First-principles data

| formula | symmetry | case | functional | remark | result | lab value |
|---|---|---|---|---|---|---|
| Cd$_2$HgS$_2$Se | #156 | - | MACE-MPA-0 (machine-learned potential) | - | heat of formation -0.5 eV/atom | - |
| Ga$_3$Pt$_2$SrBa | #8 | - | r²SCAN | - | average volume per atom 23 Å³ per atom | - |
| Cd$_2$CaCs$_2$Te$_4$ | #12 | - | r²SCAN | - | hole effective mass (harmonic mean over directions) 0.602 m₀ | - |
| NiPtTi$_2$Si$_2$ | #160 | - | RPA@r²SCAN | - | heat of formation -0.8 eV/atom | - |
| C6H18Cl4P2Si | P21/c | at 0.5 GPa | HSE06+D3 | - | calculated E$_{gap}$ 5.6 eV | - |
| C$_{24}$H$_{12}$Cl$_4$N$_4$O$_2$S$_8$ | #2 | at p = 6 GPa | LDA | - | calculated E$_{gap}$ 0.0 eV | - |
| CuAg$_6$ | #148 | - | EAM (force field) | without LO-TO splitting | highest-frequency Γ mode without LO–TO splitting 170 cm^-1 | - |
| In$_2$Si$_2$O$_7$ | #11 | ε = +1.5% along [100], all other strain components zero | r²SCAN | - | ΔE vs. the undeformed cell 1.518 meV per atom; tension-positive uniaxial stress 3.257 GPa | - |
| CoIr$_3$ | #139 | ε = +2% along [001], all other strain components zero | LDA | - | calculated E$_{gap}$ 0.0 eV | - |
| ordered Ba$_{1.5}$Ca$_{0.5}$HfS$_4$ | #164 | - | TPSS | - | hole effective mass (harmonic mean over directions) 0.909 m₀ | - |
| stannite SnCdCu$_2$S$_4$ | #121 | +0.5% uniaxial strain parallel to [100] | r²SCAN+D3(BJ) | - | calculated E$_{gap}$ 0.4 eV | unstrained SnCdCu2S4 (tetragonal, I-42m): band gap = 1.39 eV |
| MgSb$_2$O$_6$ | #12 | - | PBEsol | - | lowest Γ-point phonon frequency excluding acoustic modes (imaginary reported as negative) -44.80 cm^-1; strong-absorption onset (α = 10 μm⁻¹) 3.242 eV; reflectivity at 589 nm 14.92 %; refractive index at 589 nm 2.253; extinction coefficient k at 589 nm 0.103; refractive index at 193 nm 2.225 | MgSb2O6 (bystromite, P42/mnm): refractive index = 1.885 (at 589 nm) |
| VNbO5 | P4/nmm | - | optB88-vdW | doubtful | electron effective mass m* 1.50 m₀ | - |
| SnAgSb | #156 | (0001)-plane biaxial strain: +0.5% | vdW-DF2 | - | mean density of states in a window of roughly ±0.2 eV centred on E$_F$ 0.541 states/eV per atom; mean carrier speed at the Fermi energy 6.844 10⁵ m/s; ΔE vs. the undeformed cell 0.037 meV per atom; mean biaxial stress (tension positive) 0.133 GPa | - |
| Ta$_3$NaRb$_2$O$_9$ | #164 | - | r²SCAN | - | average volume per atom 13 Å³ per atom | - |
| FeAc$_2$NaSe$_6$ | #225 | - | r²SCAN+rVV10 | - | magnetization M 0.3 μ_B/atom | - |
| L12 Pt3In | Pm-3m | -0.8% uniaxial strain along [110] | OFR2 | - | mean density of states in a window of roughly ±0.2 eV centred on E$_F$ 0.739 states/eV per atom; mean carrier speed at the Fermi energy 4.045 10⁵ m/s; ΔE vs. the undeformed cell 0.677 meV per atom; tension-positive uniaxial stress -1.781 GPa | - |
| Ge3Bi2Te6 | R3m | +1.5% uniaxial strain along [11-20] | r²SCAN+rVV10 | - | strain averaged over the two transverse directions -0.501 % | - |
| Sn$_6$Cu$_4$AuCo | #164 | - | SG4 | - | mean density of states in a window of roughly ±0.4 eV centred on E$_F$ 0.445 states/eV per atom | - |
| Y2ScBiS6 | #12 | - | SevenNet-0 (machine-learned potential) | - | average volume per atom 23 Å³ per atom | - |
| MoRu6 | C2/m | -2.4% biaxial strain in the (001) plane, other dimensions held | r²SCAN | - | ⟨d$_{NN}$⟩ 2.628 Å; shortest Mo–X distance (X in the first shell) 2.649 Å; maximum first-shell bond length around molybdenum 2.704 Å | - |
| ordered Rb$_{0.5}$K$_{0.5}$ClF$_6$ | #148 | - | PBEsol | - | hole effective mass (harmonic mean over directions) 4.632 m₀ | - |
| PtNiNb$_5$Ti | #25 | +1.5% (100) biaxial strain, out-of-plane dimension fixed | r²SCAN | - | ⟨d$_{NN}$⟩ 2.627 Å; shortest Pt–X distance (X in the first shell) 2.836 Å; maximum first-shell bond length around platinum 2.927 Å | - |
| In$_4$N$_2$PAs | #25 | - | rMS-RPBEl | - | average volume per atom 21 Å³ per atom | - |
| Cd$_4$AgCu$_3$Hf$_4$Mg$_4$ | #215 | - | PET-MAD-S 1.6 (machine-learned potential) | - | heat of formation 0.0 eV/atom | - |
| Ti$_3$Ca$_4$O$_{10}$ | #139 | - | HSE06 | - | cell length a 3.841 Å; c-axis lattice parameter 27.15 Å; theoretical density 3.846 g/cm3; ⟨d$_{NN}$⟩ 2.048 Å; shortest Ti–X distance (X in the first shell) 1.910 Å; maximum first-shell bond length around titanium 1.967 Å | - |
| ZnNi$_3$V$_2$ | #123 | - | r²SCAN | - | mean density of states in a window of roughly ±0.4 eV centred on E$_F$ 0.757 states/eV per atom | - |
| ordered CdS$_{0.4}$Se$_{0.6}$ | #139 | - | PBEsol | - | average volume per atom 21 Å³ per atom | - |
| C21H12OTe2 | P2/c | - | r²SCAN+rVV10 | - | heat of formation 0.1 eV/atom | - |
| ZnPdSrAsSb | #129 | - | MACE-MPA-0 (machine-learned potential) | - | heat of formation -0.6 eV/atom | - |
| In$_2$CuAg$_2$Pd | #156 | - | SOGGA | - | mean density of states in a window of roughly ±0.2 eV centred on E$_F$ 0.258 states/eV per atom | - |
| CH$_7$N$_7$O$_4$ | #7 | (001)-plane biaxial strain: -0.75% | HSE06+D3 | - | calculated E$_{gap}$ 3.8 eV | - |